Computed values

## Tl2ScRbI6 in R3, Pb-for-Tl substitution (PbTl) (site 1 of 2), 1 in 6
DFT-PBEsol results
remark: doubtful
net spin moment of the cell: 1 μB

## VPbO3Cl in Pnma, neutral interstitial Pb (Pb_i), 48-atom cell
r2SCAN+rVV10 results
net spin moment of the cell: 2 μB
largest spin moment on one atom: 0.724 μB

## MnGdCsSe3 in Cmcm, neutral Cs monovacancy (VCs), 36-atom cell
DFT-r2SCAN results
remark: not the ground state
net spin moment of the cell: 71 μB
largest spin moment on one atom: 6.812 μB

## CaBaC2O6 in P21/m, B-for-C substitution (BC) (site 2 of 2), 1 in 8
DFT (LDA) results
net spin moment of the cell: 0.995 μB
largest spin moment on one atom: 0.405 μB